First-principles data

Task: estimate the HISS result for Sr2CoAuIn4 in Amm2.
Answer: DOS within ~0.2 eV of E_F 0.388 states/eV per atom

Task: estimate the DFT (LDA) result for Hf5Ru3 in P4/mmm.
Answer: DOS within ~0.2 eV of E_F 0.704 states/eV per atom

Task: estimate the DFT-HSE06 result for NiPtTi6 in Pm-3.
Answer: DOS within ~0.2 eV of E_F 0.783 states/eV per atom

Q: What does rev-vdW-DF2 give for HfSTe in Aem2 (+4.5% shear strain between [001] and [010])?
A: The DOS within ~0.2 eV of E_F is 0.251 states/eV per atom, the ΔE vs. the undeformed cell is 6.526 meV atom⁻¹ and the stress in shear is 1.650 GPa.

Task: estimate the HISS result for Zr3Se in Cmcm.
Answer: DOS within ~0.2 eV of E_F 0.340 states/eV per atom

Q: What does rVV10 give for Co3Fe3Pt4 in P3m1?
A: The DOS within ~0.2 eV of E_F is 1.036 states/eV per atom, the electron spin polarization in an energy window around E_F is -42.70 % and the maximum local spin moment is 2.770 Bohr magnetons.

Q: What does MS-B86bl give for Pb2Se2TeZn in I-4m2 (on the lattice of Cd2ZnSe2Te)?
A: The DOS within ~0.2 eV of E_F is 0.144 states/eV per atom.

Q: What does DFT-r2SCAN give for N4RuTi2Zr in P-6m2?
A: The DOS within ~0.2 eV of E_F is 0.723 states/eV per atom.

Task: estimate the DFT-r2SCAN result for U2N2Te in I4/mmm (+5.4% shear strain between [100] and [001]).
Answer: DOS within ~0.2 eV of E_F 0.504 states/eV per atom, electron spin polarization in an energy window around E_F 100 % and maximum local spin moment 1.971 Bohr magnetons

Task: estimate the SCAN+rVV10 result for AgCl6Cu in R-3 (at 3 GPa).
Answer: DOS within ~0.2 eV of E_F 0.803 states/eV per atom

Task: estimate the TM result for VCo3 in Pm-3m.
Answer: DOS within ~0.2 eV of E_F 0.703 states/eV per atom and mean Fermi velocity ⟨v_F⟩ 2.946 10⁵ m/s

Q: What does DFT (LDA) give for AgCu2Ni in P2/m?
A: The DOS within ~0.2 eV of E_F is 0.493 states/eV per atom and the mean Fermi velocity ⟨v_F⟩ is 5.203 10⁵ m/s.

Q: What does MGGAC give for PtYb in Pm-3m (+1.2% biaxial strain in the (111) plane)?
A: The DOS within ~0.2 eV of E_F is 0.294 states/eV per atom and the mean Fermi velocity ⟨v_F⟩ is 3.589 10⁵ m/s.

Task: estimate the DFT-HSE06 result for CaNi2Sb2 in P4/nmm.
Answer: DOS within ~0.2 eV of E_F 0.376 states/eV per atom

Task: estimate the HISS+SOC result for Ca2GaPt2Sn3 in Cm (at 1.5 GPa).
Answer: DOS within ~0.2 eV of E_F 0.240 states/eV per atom

Q: What does r2SCAN-L give for Pd6SbTe2 in I4mm (at 5 GPa)?
A: The DOS within ~0.2 eV of E_F is 0.552 states/eV per atom.